First-principles data

With DFT-r2SCAN, we obtain for kappa-phase Hf9Re4B a hafnium 5d occupation number per atom of 3.0, an occupied Hf 5d band center relative to the Fermi level of -2.10 eV, a rhenium 5d occupation number per atom of 5.9, an occupied Re 5d band center relative to the Fermi level of -2.83 eV, a boron 2p occupation number per atom of 2.8 and an occupied B 2p band center relative to the Fermi level of -2.49 eV.
With r²SCAN+rVV10, we obtain for FeNb2S4 (space group P-3m1) an iron 3d occupation number per atom of 6.6, an occupied Fe 3d band center relative to the Fermi level of -3.02 eV, a niobium 4d occupation number per atom of 4.2, an occupied Nb 4d band center relative to the Fermi level of -3.18 eV, a sulfur 3p occupation number per atom of 4.5 and an occupied S 3p band center relative to the Fermi level of -4.23 eV.
With r²SCAN+rVV10, we obtain for Sr2SnSeS3 (space group Ama2) a tin 5s occupation number per atom of 1.2, a tin 5s band centre (filled states only, valence band top at zero) of -7.94 eV, a tin 5p occupation number per atom of 2.1, a selenium 4p occupation number per atom of 5.0, a selenium 4p band centre (filled states only, valence band top at zero) of -1.39 eV and a sulfur 3p occupation number per atom of 5.0.
Calculations on Zr2NiPt9 (space group P4/mmm) with DFT-r2SCAN yield a zirconium 4d occupation number per atom of 2.9, an occupied Zr 4d band center relative to the Fermi level of -3.75 eV, a nickel 3d occupation number per atom of 8.5, an occupied Ni 3d band center relative to the Fermi level of -2.69 eV, a platinum 5d occupation number per atom of 9.0 and an occupied Pt 5d band center relative to the Fermi level of -3.55 eV.
Calculations on Ni2Au3Zn4 (space group C2/m) with DFT-r2SCAN yield a nickel 3d occupation number per atom of 9.1, an occupied Ni 3d band center relative to the Fermi level of -1.37 eV, a gold 5d occupation number per atom of 9.7, an occupied Au 5d band center relative to the Fermi level of -5.24 eV, a zinc 3d occupation number per atom of 10 and an occupied Zn 3d band center relative to the Fermi level of -7.71 eV.
Calculations on Y6Mg23S (space group Fm-3m) with DFT-r2SCAN yield an yttrium 4d occupation number per atom of 2.6, an occupied Y 4d band center relative to the Fermi level of -1.36 eV, a sulfur 3p occupation number per atom of 4.7 and an occupied S 3p band center relative to the Fermi level of -5.08 eV.
Calculations on CrVMo2O6 (space group R3) with r²SCAN+U yield a chromium 3d occupation number per atom of 4.1, a chromium 3d band centre (filled states only, valence band top at zero) of -3.04 eV, a vanadium 3d occupation number per atom of 3.1, a vanadium 3d band centre (filled states only, valence band top at zero) of -2.22 eV, a molybdenum 4d occupation number per atom of 4.1 and a molybdenum 4d band centre (filled states only, valence band top at zero) of -3.02 eV.
With DFT-r2SCAN, we obtain for HfPd4In3 (space group I4/mmm) an indium 5p occupation number per atom of 2.2 and an occupied In 5p band center relative to the Fermi level of -3.66 eV.
Calculations on LaPtIn (space group P-62m) with DFT-r2SCAN yield an indium 5s occupation number per atom of 1.2, an occupied In 5s band center relative to the Fermi level of -5.62 eV, an indium 5p occupation number per atom of 2.0 and an occupied In 5p band center relative to the Fermi level of -2.47 eV.
With DFT-r2SCAN, we obtain for Ti4Nb2Mn (space group C2/m) a titanium 3d occupation number per atom of 2.9, an occupied Ti 3d band center relative to the Fermi level of -1.34 eV, a niobium 4d occupation number per atom of 4.5, an occupied Nb 4d band center relative to the Fermi level of -1.88 eV, a manganese 3d occupation number per atom of 6.0 and an occupied Mn 3d band center relative to the Fermi level of -1.62 eV.
Calculations on Ag3TcI2Cl6 (space group C2/m) with r²SCAN+rVV10 yield a chlorine 3p occupation number per atom of 5.4 and an occupied Cl 3p band center relative to the Fermi level of -3.22 eV.
With DFT-r2SCAN, we obtain for SrLa5Mg4 (space group P4/mmm) a lanthanum 5d occupation number per atom of 2.7, an occupied La 5d band center relative to the Fermi level of -1.00 eV, a lanthanum 4f occupation number per atom of 0.1 and an occupied La 4f band center relative to the Fermi level of -0.60 eV.